Simulation summary

rhombohedral MgRhO$_{3}$ [R$\bar{3}$]
functional: r²SCAN
density: 5.57 g/cm³
cohesive energy: 4.80 eV/atom
states at Fermi level: 0.59 per eV per atom

hexagonal CoGe [P6/mmm]
functional: r²SCAN
density: 8.11 g/cm³
energy above competing phases: 42 meV/atom
cohesive energy: 4.37 eV/atom
states at Fermi level: 0.33 per eV per atom
expt.: CoGe (Ni3Sn4 type, C2/m): density 8.24 g/cm³ (pycnometric)